rhombohedral Mn$_3$MoO$_6$ (#146), start: HSE06; DFT (HSE06); E$_g$ (HSE06 starting point for G₀W₀) 2.03 eV
triclinic Li$_4$NbO$_5$ (#2), start: HSE06; DFT (HSE06); E$_g$ (HSE06 starting point for G₀W₀) 1.91 eV
monoclinic Cu$_2$NiN$_2$F$_4$ (#10), start: HSE06; DFT (HSE06); E$_g$ (HSE06 starting point for G₀W₀) 3.32 eV
NiAs-type MnO (#194), start: HSE06; DFT (HSE06); E$_g$ (HSE06 starting point for G₀W₀) 2.97 eV
rhombohedral Cd$_4$NiO$_5$ (#166), start: HSE06; DFT (HSE06); E$_g$ (HSE06 starting point for G₀W₀) 1.09 eV
Cu2MnSnO4 (C2/m), start: HSE06; DFT (HSE06); E$_g$ (HSE06 starting point for G₀W₀) 1.73 eV
rhombohedral Ni$_3$Fe$_2$GeO$_8$ (#166), start: HSE06; DFT (HSE06); E$_g$ (HSE06 starting point for G₀W₀) 3.07 eV
tetragonal NiSb$_2$O$_6$ (#136), start: HSE06; DFT (HSE06); E$_g$ (HSE06 starting point for G₀W₀) 2.86 eV
rhombohedral FeF$_3$, start: HSE06; DFT (HSE06); E$_g$ (HSE06 starting point for G₀W₀) 5.44 eV